DFT results

We ran DFT-PBEsol on GaBNP (space group P3m1) (under biaxial strain of -3.6% in the (0001) plane) and found that its strain normal to the (0001) plane is 0.865 %.

When famatinite-type Cu3AsSe4 (+0.8% [001] uniaxial strain) is calculated with OFR2, the density of states within about 0.2 eV of the Fermi level is 0.331 states/eV per atom, the energy relative to the unstrained cell is 0.096 meV/atom and the uniaxial stress, positive in tension is 0.362 GPa.

When HfZrPd2 intermetallic (space group Pmmm) is calculated with DFT-PBEsol (remark: doubtful), the Drude plasma energy (mean over directions) is 5.632 eV.

When Hf2PtS4Se2 (space group P3m1) is calculated with DFT (LDA) (remark: doubtful: it includes the strain energy of another functional's geometry), the formation energy is -1.22 eV/atom.

When HfSn2GeO8 (space group Imm2) is calculated with BEEF-vdW, the calculated smallest direct gap is 1.462 eV.

We ran r²SCAN-L on Sr4S3Se (space group P4/mmm) (at 0.5 GPa) and found that its volume is 27.9 Å³/atom.

When CaTiPt2Sn intermetallic (space group I-4m2) is calculated with HISS, the volume is 20.4 Å³/atom.

When TaMo2S5Se (space group P3m1) is calculated with BEEF-vdW, the density of states within about 0.2 eV of the Fermi level is 0.290 states/eV per atom.

We ran SevenNet-l3i5 (machine-learned potential) on CsScSe2 (cesium scandium selenide) (space group R-3m) and found that its formation energy is -1.58 eV/atom.

When wurtzite SiGe (space group P63mc) (under an applied pressure of 2 GPa) is calculated with WC, the volume is 20.9 Å³/atom.

When Ba2Sb2O2Te3 (space group C2/m) is calculated with DFT (r2SCAN) (remark: doubtful), the hole mass (harmonic mean over directions) is 0.250 m_e.

When Ti2CuB2 (titanium copper boride) (space group Cmmm) is calculated with hybrid DFT (HSE06), the calculated band gap is 0.00 eV.

We ran HSE12s on Co3RuPd4Si4 (space group I-42m) (remark: doubtful: the cell isn't fully relaxed) and found that its volume is 13.6 Å³/atom.

We ran hybrid DFT (HSE06) on KLu2TaO6 (potassium lutetium tantalum oxide) (space group C2/m) (remark: doubtful) and found that its hole mass (harmonic mean over directions) is 1.947 m_e.

We ran r²SCAN+rVV10 on WC-type hafnium monosulfide and found that its density of states within about 0.2 eV of the Fermi level is 0.064 states/eV per atom.

When SrZn2Al2 (space group P4/mmm) is calculated with optPBE-vdW, the density of states within about 0.2 eV of the Fermi level is 0.325 states/eV per atom.

We ran r²SCAN+D3(BJ)+SOC on Pd3CuAu2In6 intermetallic (space group R-3) and found that its volume is 20.3 Å³/atom.

We ran hybrid DFT (HSE06) on CsRbS2 (space group Imm2) and found that its calculated band gap is 2.82 eV.

We ran SevenNet-0 (machine-learned potential) on WMoRuPt intermetallic (space group Ama2) and found that its formation energy is -0.20 eV/atom.

We ran DFT-PBEsol on MgPb2S2Se (space group I4/mmm) (under an applied pressure of 2 GPa) and found that its lowest optical phonon at the zone centre (negative if imaginary) is 37.19 cm⁻¹, its mean lattice thermal conductivity at 300 K is 2.867 W/(m K), its lattice thermal conductivity across the c axis at 300 K is 3.314 W/(m K) and its mean lattice thermal conductivity at 300 K with a single isotope of each element is 2.875 W/(m K).

When RbNaCd2P2 (space group P4mm) is calculated with hybrid DFT (HSE06), the calculated smallest direct gap is 0.870 eV.

We ran PET-OMAD-S (machine-learned potential) on SrAgIn intermetallic (space group Imm2) (under biaxial strain of -1.5% in the (001) plane) and found that its volume is 26.2 Å³/atom.

When CsKSb2SSe3 (space group P1) (-2.25% biaxial strain in (001), no Poisson relaxation) is calculated with CAM-B3LYP, the calculated band gap is 4.80 eV.

We ran PET-OMat-S (machine-learned potential) on Zr2InN (space group P63/mmc) (+0.75% biaxial strain in the (0001) plane) (remark: without LO-TO splitting) and found that its highest zone-center phonon frequency is 485 cm-1.

We ran DD-PBE0 on CdB2SiO6 (space group R-3) and found that its calculated band gap is 7.49 eV.

Experiment gives unstrained MgSiO3 (enstatite, Pbca) a band gap of 8.8 eV (300 K, normal-incidence specular reflectance). We ran DD-r²SCANH on magnesium metasilicate (MgSiO3) (space group Ibam) (sheared by +1.12% between the [001] and [010] axes) and found that its calculated band gap is 8.83 eV.

When LaCuZnGa2 intermetallic (space group I-4m2) is calculated with hybrid DFT (HSE06), the formation energy is -0.54 eV/atom.

When scheelite-type LuVO4 (space group I41/a) (+0.5% biaxial strain in the (110) plane) is calculated with DFT (r2SCAN), the energy relative to the unstrained cell is 0.432 meV/atom and the mean in-plane stress, positive in tension is 1.226 GPa.

We ran PET-MAD-S 1.6 (machine-learned potential) on Li2CuBi (space group Cmcm) and found that its lowest optical phonon at the zone centre (negative if imaginary) is 50.62 cm⁻¹.

When Cu3AuSn2 intermetallic (space group P-3m1) is calculated with hybrid DFT (HSE06), the density of states within about 0.2 eV of the Fermi level is 0.249 states/eV per atom.

We ran DFT-PBEsol on Zn5Ga2S8 (space group I-4m2) and found that its elastic constant C13 is 52.08 GPa, its elastic constant C33 is 91.01 GPa, its elastic constant C44 is 47.10 GPa, its Poisson's ratio (Hill average) is 0.281, its longitudinal speed of sound in a polycrystal is 5.151 km/s and its transverse speed of sound in a polycrystal is 2.843 km/s.

When BaMg4Sn2Si (barium magnesium tin silicide) (space group P4/mmm) (using the BaMg4Ge2Si cell parameters) is calculated with DFT (r2SCAN) (remark: without LO-TO splitting), the highest zone-center phonon frequency is 334 cm-1.